{"compound": "Pb2Sn2AsSb3", "space_group": "C2/m", "method": "PET-OMAD-S (machine-learned potential)", "bulk modulus [GPa]": 54}
{"compound": "tetragonal FePt6Cu", "space_group": "#139", "method": "EAM (force field)", "bulk modulus [GPa]": 269}
{"compound": "Na2PdBr6", "space_group": "R-3", "method": "rev-vdW-DF2", "bulk modulus [GPa]": 17}
{"compound": "ZnSnF6", "space_group": "R-3", "method": "BLYP", "bulk modulus [GPa]": 39}
{"compound": "orthorhombic Ag2CuSnTe4", "space_group": "#40", "method": "PET-OMat-S (machine-learned potential)", "bulk modulus [GPa]": 41}
{"compound": "tetragonal ZrNbSi2Bi2", "space_group": "#99", "method": "PET-OMAD-S (machine-learned potential)", "bulk modulus [GPa]": 111}
{"compound": "monoclinic Ag5Zn3", "space_group": "#10", "method": "DFT (r2SCAN)", "bulk modulus [GPa]": 104}
{"compound": "tetragonal Nb4VRh5", "space_group": "#123", "method": "PET-OMat-S (machine-learned potential)", "bulk modulus [GPa]": 211}
{"compound": "tetragonal NbCo2Pt", "space_group": "#123", "system": "same cell size and shape as VCo2Pt", "method": "DFT (r2SCAN)", "bulk modulus [GPa]": 322}
{"compound": "tetragonal AgAlTe2", "space_group": "#122", "method": "DFT-PBEsol", "bulk modulus [GPa]": 50}
{"compound": "orthorhombic Ta3NbW2Ru2", "space_group": "#25", "method": "MACE-MPA-0 (machine-learned potential)", "bulk modulus [GPa]": 282}
{"compound": "tetragonal LiSr2CuO4", "space_group": "#123", "method": "vdW-DF2", "bulk modulus [GPa]": 88}
{"compound": "tetragonal VCuGa2", "space_group": "#123", "method": "PET-OMat-S (machine-learned potential)", "bulk modulus [GPa]": 130}
{"compound": "Sc4FeCu3", "space_group": "Pmmm", "method": "MACE-MPA-0 (machine-learned potential)", "bulk modulus [GPa]": 86}
{"compound": "tetragonal LaMnNP", "space_group": "#129", "method": "DFT (r2SCAN)", "remark": "doubtful", "bulk modulus [GPa]": 160}
{"compound": "orthorhombic FeMn2PtNi4", "space_group": "#47", "method": "PET-OMat-S (machine-learned potential)", "remark": "not the ground state", "bulk modulus [GPa]": 125}